{"compound": "a-SiO2 slab with 4.1 surface OH per nm²", "system": "reaction [C2F3O2]* + MoCl5 → Cl* + [C2F3O2]MoCl4 at a full inhibitor layer of CF3COOH (bound by CF3COOH + OH* → C2O2F3* + H2O; 3.4 per nm²), at a gas pressure of 10 Pa, in a 1.45 nm² simulation cell", "method": "transition-state theory on rev-vdW-DF2//r2SCAN+rVV10", "remark": "not checked against measurements; one patch of a glass that a learned potential made; the slab has a lower form; with estimated vibrations", "log10 of the net rate per site in s⁻¹ at 250 °C, for this reaction in the absence of competing ones": -13.7, "log10 of the net rate per site in s⁻¹ at 400 °C, for this reaction in the absence of competing ones": -10.8, "log10 of the net rate per site in s⁻¹ at 550 °C, for this reaction in the absence of competing ones": -8.9}
{"compound": "H-terminated Si(001)-(2×1) except at the reaction site", "system": "reaction NH3(g) → NH2* + H* (dissociative adsorption) at neighbouring atoms of two dimers in one row (bare Si and bare Si), surface supercell of 2.36 nm²", "method": "r2SCAN+rVV10", "N–Si distance for the bond formed in the reaction, in the product [Å]": 1.73, "H–Si distance for the bond formed in the reaction, in the product [Å]": 1.49}
{"compound": "amorphous InGaZnO4", "system": "O atom (neighbours Ga at 1.82 Å (which has 4 O), Zn at 1.90 Å (4 O), Zn at 2.05 Å (4 O); 2.6 Å from the defect) at interstitial H (charge -1; as H on metal; nearest metals In at 1.8 Å, In at 1.9 Å, Ga at 3.1 Å, Ga at 3.2 Å and Zn at 3.4 Å)", "method": "r2SCAN", "remark": "not checked against measurements; a learned potential made the glass; usually not the lowest form at this charge; includes a lasting rearrangement of the glass; without the cell's charged background, about 0.2 eV higher per unit of positive charge; with the core hole its sign may differ", "initial-state O 1s core-level shift (CLS) from the mean O binding energy in the defect-free film [eV]": -0.27, "initial-state O 1s core-level shift (CLS) from the same atom's binding energy in the pristine structure [eV]": -0.36}
{"compound": "amorphous Ga2O3", "system": "O atom (bonded to 2 Ga at 1.77 to 1.80 Å), defect-free, quenched sample 4", "method": "HSE06 on r2SCAN geometries", "remark": "such values missed their lab check; a learned potential made the glass", "oxygen-17 quadrupolar coupling C_Q [MHz]": -4.52}
{"compound": "monoclinic HfO2", "space_group": "P21/c", "system": "F on O's site next to interstitial H, charge +1, spin 1/2, on the O site with 3 Hf at a mean 2.08 Å, about C1 symmetry, nucleus: Hf with 7 O at 2.05 to 2.27 Å, 5.66 Å from the atom with the most spin", "method": "r2SCAN on HSE06 geometries", "remark": "this charge is never the stable one", "spin-up minus spin-down electron count in the atom's Voronoi cell [electrons]": 0.011}
{"compound": "Ru(0001) with one hcp-bound O atom per four top-layer Ru atoms (2×2 periodicity)", "system": "Cl atom (bonded to 3 Ru of the surface) of reacted SiMe2Cl2 (split into C2H6ClSi (on O and Ru) and Cl (on Ru)), θ = 0.99 nm⁻²", "method": "r2SCAN on r2SCAN+rVV10 geometries", "remark": "other products may be lower", "ground-state Bader charge of Cl [e]": -0.47, "net Bader charge of the core-ionized chlorine atom, core-hole charge included [e]": -0.02, "Bader electron gain ΔN of the adsorbate in response to core ionization (overestimates the transferred charge)": 0.57}
{"compound": "H + Rb system (two neutral atoms in free space)", "system": "lowest potential curve found, separated-atom asymptote set to zero", "method": "scalar-relativistic LDA", "remark": "not checked against measurements", "V(r = 0.25 Å) [eV]": 484.7, "V(r = 0.3 Å) [eV]": 328.6, "V(r = 0.35 Å) [eV]": 235.6, "V(r = 0.4 Å) [eV]": 175.3, "V(r = 0.45 Å) [eV]": 133.3, "V(r = 0.5 Å) [eV]": 102.5}
{"compound": "bare (110)-oriented molybdenum surface", "system": "C atom (bonded to 3 H and N; 5.1 Å above the adsorbate-free surface's top heavy atom; one of 4 alike) of intact adsorbed Sn(NMe2)4, θ = 0.89 nm⁻²", "method": "RPBE ΔSCF on r2SCAN+rVV10 geometries", "remark": "not checked against measurements; at best metastable, as a reacted form is lower; the hole is probably overscreened in this small cell; a charge-transfer final state, so the main line may lie higher", "C 1s binding energy shift with respect to C bound to 3 H and one N in gas-phase TDMASn after adding the work function of the adsorbate-free surface [eV]": -0.82}
{"compound": "a-InZnO (In:Zn = 1:1)", "system": "O atom (bonded to 1 In and 3 Zn at 1.91 to 2.32 Å), non-defective cell, melt-quench realization 1", "method": "LAK on r2SCAN geometries", "remark": "such values missed their lab check; a learned potential made the glass", "oxygen-17 quadrupolar coupling C_Q [MHz]": 3.21}
{"compound": "the transition state of the gas-phase ligand exchange Si(OCH3)4 + Si2H6 → SiH(OCH3)3 + CH3OSiH2SiH3", "system": "singlet path", "method": "ωB97X-D3(BJ)", "absolute value of the imaginary frequency [cm^-1]": 173, "d(Si–Si) of the additional bond between the reactants [Å]": 2.79, "Mayer bond order (MBO) of the additional Si···Si interaction between the reactants": 0.12, "Hirshfeld charge of the first reactant fragment [e]": 0.11}
{"compound": "Si-substituted Hf0.5Zr0.5O2 (monoclinic, P21/c) with a Si cation fraction of 6.25%", "system": "film constrained in plane to the (111) net of the polar phase, biaxially strained by -2%, own lowest-energy orientation, alloy modeled by one Hf15Zr15Si2O64 SQS", "method": "LDA", "remark": "not checked against measurements; the monoclinic phase is strongly distorted", "εr^S (static, mean)": 23.1, "εzz(0) at fixed strain, z along the film normal, long axis ≈55° and twofold axis ≈55° from z, z within its acute angle": 20.1, "⟨ε∞⟩": 5.06, "lowest principal low-frequency permittivity at constant strain, electronic plus ionic": 16.4, "intermediate principal value of the clamped static dielectric tensor": 21.4, "largest eigenvalue of the static dielectric tensor at fixed strain": 31.4}
{"compound": "elementary step Ta(CH3)2(ads) + H(ads) → Ta(CH3)(ads) + CH4(ads) on the Al-terminated (110) surface of Al3Ta", "method": "r2SCAN+rVV10//rev-vdW-DF2", "remark": "the same calculation in rev-vdW-DF2 missed its lab check; a lower minimum lies just before the saddle", "barrier height from the separately adsorbed reactants [eV]": 0.65}
{"compound": "bare Ir(111)", "system": "reaction NH3 → NH2* + H* (dissociative adsorption), 1.02 nm² cell", "method": "transition-state theory on r2SCAN+rVV10", "remark": "this method missed its lab check on barriers", "common logarithm of the barrier-crossing frequency per free site, in s⁻¹, from the gas at 1 Torr and 400 °C": 3.0, "log10(k/s⁻¹) from the adsorbed state at 100 °C": -3.9, "log10(k/s⁻¹) from the adsorbed state at 200 °C": -0.4, "log10(k/s⁻¹) from the adsorbed state at 300 °C": 1.9, "log10(k/s⁻¹) from the adsorbed state at 400 °C": 3.5}
{"compound": "C on Si's site near the interface of nitrided SiO2 on 4H-SiC(11-20)", "system": "2.3 Å into the 4H-SiC from interface 2, at a site bonded to 3 C + 1 N", "method": "TASK", "remark": "one site in one model; the same calculation in HSE06 missed its lab check", "spacing of the (q/q−1) and (q+1/q) charge transition levels, U_eff = ε(q/q−1) − ε(q+1/q), at q = 0 [eV]": 3.44, "spacing of the (q/q−1) and (q+1/q) charge transition levels, U_eff = ε(q/q−1) − ε(q+1/q), at q = -1 [eV]": 0.12}
{"compound": "gallium(III) nitride", "space_group": "P63mc", "system": "substitutional Y on the Ga site at the (10-10) IDB*, in the q = 0 charge state", "method": "r2SCAN", "QTAIM charge of Y in the site adjacent to the fault plane [e]": 2.00, "nearest-neighbor distance of Y on the site nearest the fault plane [Å]": 2.164, "QTAIM charge of Y at a site remote from the fault [e]": 2.00, "Y nearest-neighbour distance far from the fault plane [Å]": 2.174, "defect relaxation volume away from the fault, in the bulk-like region [Å3]": 11.5}
{"compound": "the first transition state in the aqueous cleavage of the Ge-Si bond of Ge(SiH3)(OH)2-SiH3 (a cluster model of SiGe) by HF with H3O⁺", "system": "3 further explicit waters, etchant at 1 mol/L, its parts already together, associative path; at this point: Ge-F forms and H transfer", "method": "ωB97M-V/SMD//B3LYP-D4", "Wiberg bond index (WBI) for the Ge-Si bond to the departing group": 0.95, "IAO partial charge of the central Ge [e]": 0.82, "IAO partial charge of the leaving silicon atom [e]": 0.47, "Wiberg bond order of the Ge–F bond being formed": 0.17}
{"compound": "amorphous Ga-Zn oxide (Ga:Zn = 1:5)", "system": "Zn atom (bonded to 4 O; 3.13 Å from the defect) at interstitial H (charge -1; as a hydroxyl; nearest metals Zn at 2.3 Å, Zn at 2.4 Å, Ga at 2.5 Å, Zn at 2.5 Å and Zn at 2.6 Å)", "method": "HSE06 on r2SCAN geometries", "remark": "such values missed their lab check; a learned potential made the glass; it may ionize in a larger cell; metals trap two of the electrons, and in HSE06 such forms are almost never as stable as charge +1; includes a lasting rearrangement of the glass", "⁶⁷Zn quadrupolar coupling constant C_Q [MHz]": 18.9}
{"compound": "hydroxylated α-Al2O3(0001), with 15.3 bridging OH per nm²", "system": "C atom (in C12H30HfN3; bonded to 2 H, N and C; one of 6 alike) of the adsorbed product of the step O-H* + Hf(NEt2)4 → O-Hf(NEt2)3* + HNEt2, coverage 0.73 per nm²", "method": "HSE06 ΔSCF on r2SCAN+rVV10 geometries", "remark": "not checked against measurements; the product may have lower forms", "core-level C 1s binding-energy shift (relative to C bonded to 2 H, N and C in gaseous Hf(NEt2)4) [eV]": -1.46}
{"compound": "Ta(NtBu)(NEt2)3 adsorbed on Ge(100)-(2×1), with one Cl on each dimer atom", "system": "molecularly adsorbed at 0.39 per nm²", "method": "r2SCAN+rVV10", "remark": "not checked against measurements; the gap nearly closes, so it's sensitive to the cell and method", "Ead (negative values indicate attraction to the surface) [eV]": -0.75}
{"compound": "ScCo2Si2", "space_group": "I4/mmm", "system": "r2SCAN structure", "method": "LAK", "(ρ₀λ)_a, constant mean free path [×10⁻¹⁶ Ω m²]": 18.2, "ρ₀λ product along c (constant mean free path approximation) [×10⁻¹⁶ Ω m²]": 10.5, "ρλ (constant λ, from direction-averaged σ) [×10⁻¹⁶ Ω m²]": 14.6}
{"compound": "c-boron nitride", "system": "Ga_B center, neutral charge state", "method": "PBEsol", "gallium–nitrogen distance for the 4 closest nitrogen neighbors [Å]": 1.78, "spring constant along the Ga–N axis for each of the 4 nearest N atoms [eV/Å²]": 21.9}